crystal & space group & case & functional & remark & result & lab value \\
\hline
ordered MgS0.5Se0.5 & No. 115 & - & DFT-LDA & - & mean electron mass 0.22 electron masses & - \\
NiAgCu2In2 & No. 187 & - & GGA-PBE & - & density of states within about 0.2 eV of the Fermi level 0.329 states/eV per atom & - \\
TaN & No. 194 & - & DFT-LDA & - & density of states within about 0.2 eV of the Fermi level 0.167 states/eV per atom & - \\
ordered PbZr0.5Ti0.5O3 & No. 25 & - & DFT-LDA & doubtful: it includes the strain energy of another functional's geometry & energy of formation -2.67 eV per atom & - \\
Se & Pm-3m & - & GGA-PBEsol & - & density of states within about 0.2 eV of the Fermi level 0.478 states/eV per atom; mean Fermi velocity 16.46 10⁵ m/s & - \\
Ga5AlAs6 & No. 8 & - & GFN1-xTB (tight binding) & - & volume 23.7 Å³ per atom & - \\
rutile VO2 & - & ε_biax = +2.4% in the (110) plane & PBE+rVV10L & - & net moment 0.33 μB per atom & - \\
LiFeNbO4 & No. 74 & +2.4% uniaxial deformation along [100] & GGA-PBE & - & calculated band gap 0.00 eV & - \\
ordered In0.5Al0.5Sb & No. 156 & [11-20] axis strained by +1.5%, remaining dimensions unchanged & GGA-PBEsol & - & energy relative to the unstrained cell 1.798 meV/atom; uniaxial stress, positive in tension 1.195 GPa & - \\
Cu6SeTe5 & No. 156 & under 1.5 GPa pressure & GGA-PBE & - & volume 23.4 Å³ per atom & - \\
BN & No. 216 & - & MS2 & - & calculated band gap 4.96 eV & band gap 6.4 eV (zincblende, 300 K, indirect) \\
MnNiSSe & No. 26 & -1% uniaxial deformation along [100] & GGA-PBEsol & - & volume 17.0 Å³ per atom & - \\
GdW4Si2 & No. 58 & - & PBE+U & - & energy of formation -0.09 eV per atom & - \\
zincblende InP & - & ε_biax = -0.5% in the (001) plane & GGA-PBEsol & - & calculated band gap 0.35 eV & unstrained InP (F-43m): band gap 1.35 eV (300 K) \\
MoRu & P-3m1 & - & TPSS & doubtful: it includes the strain energy of another functional's geometry & energy of formation 0.19 eV per atom & - \\
Na2AgAl3O6 & C2/m & C2/m order with 56% unlike pairs & MACE-MPA-0 (machine-learned potential) & - & energy relative to the C2/m order with 67% unlike pairs -5.140 meV/atom & - \\